First-principles data

Compound & Symmetry & Case & Theory & Cleavage energy [J/m²] \\
\hline
monoclinic Hf2ZrS5Se & Cm & 2D form, 2 layers & PET-OMat-S+D3(BJ) (machine-learned potential) & 0.43 \\